Calculated properties

According to PBEsol, Mg2Cd3S4Se in R3m (-1.5% biaxial strain in the (10-10) plane) has an E_strain of 2.688 meV per atom and a ⟨σ∥⟩ (tension positive) of -1.164 GPa.
According to r2SCAN, LaYO3 (lanthanum yttriate) in P3m1 (-2.25% biaxial strain in the (0001) plane) has an E_strain of 13.51 meV per atom and a ⟨σ∥⟩ (tension positive) of -6.424 GPa.